{"compound": "surface decomposition of Ru(CH2)* to Ru* + CH2* over Ru(0001)", "method": "harmonic transition-state theory on RPBE//rev-vdW-DF2", "log₁₀ of the forward rate constant k_f (s⁻¹) at 200 °C": 10.0, "log₁₀ of the forward rate constant k_f (s⁻¹) at 300 °C": 10.5, "log₁₀ of the forward rate constant k_f (s⁻¹) at 400 °C": 10.8, "lg(k_rev/s⁻¹) at 300 °C, site-normalised, unit coverages": 9.5}
{"compound": "CH3C(O)CHO* dissociation to CH3C(CH)O* + O* at the (111) surface of copper", "method": "rev-vdW-DF2", "remark": "not checked against measurements", "Δ_rE for separately adsorbed species [eV]": 0.31}